Calculated properties

| formula | system | method | signed vertical distance of Ge above the clean slab's top atoms [Å] | off-centre displacement of the germanium atom [Å] | nearest Ge–Si separation [Å] | nearest Ge–Ni separation [Å] | net Bader charge of Ge [e] | maximum relaxation distance of any host atom [Å] |
|---|---|---|---|---|---|---|---|---|
| NiSi(010) slab with one Ge atom substituted at the Ni site 5.0 Å below its Ni/Si-terminated surface | lattice constants ordered b < a < c | rev-vdW-DF2 | -4.90 | 0.10 | 2.46 | 2.61 | -0.13 | 0.27 |